W₂CO (Cc) by r2SCAN -> N(E) within ~0.4 eV of E_F 0.355 states/eV per atom